We ran r²SCAN+rVV10 on a two-dimensional structure of CdH2O2 in P-3m1 (3 layers) and found that its cleavage energy E_cl is 0.63 J m⁻².